First-principles data

According to r2SCAN+rVV10 with HSE06 band edges, Au (110)/tetragonal PbTiO₃ (100) (remark: this method failed a lab check: a barrier's change between two metals on one substrate) has an electron barrier of 1.23 eV and a hole barrier of 1.63 eV.

According to r2SCAN with HSE06 band edges, Pd₂As on SiGe (110) (remark: this method failed its lab check) has an electron barrier of 0.81 eV and a hole barrier of 0.23 eV.

At the r2SCAN+rVV10 level, a film of hexagonal BN (0001) on tetragonal HfO₂ (001) shows a work of separation of 0.33 J/m², a shortest distance across of 2.77 Å and an interface dipole of -0.08 eV.

According to r2SCAN+rVV10 with HSE06 band edges, InGaP₂ (001) [zincblende (100)] deposited on CuBr (100), fit 2 (remark: not checked against measurements) has a valence offset (film less substrate) of -0.26 eV and a conduction offset (film less substrate) of -0.66 eV.